DFT results

formula, space group, measured, theory, heat of formation [eV per atom]
CrSi2, Fddd, "CrSi2 (P6222): formation enthalpy -83.7 kJ/mol (298 K, Knudsen effusion mass spectrometry)", AM05, -0.5
Rh2CdSn3, #69, -, PET-MAD-S 1.6 (machine-learned potential), -0.2
Cu5Sn2, #123, -, MACE-MPA-0 (machine-learned potential), 0.1
HfTiPd6Zn4, I4/mmm, -, DFT-PBEsol, -0.6